DFT results

tetrafluorogermane in C2/c, #15 | MGGAC | conduction-band effective mass: 0.71 m₀
Cu2CdSiTe4 in Ama2, #40 | SevenNet-l3i5 (machine-learned potential) | heat of formation: -0.17 eV atom⁻¹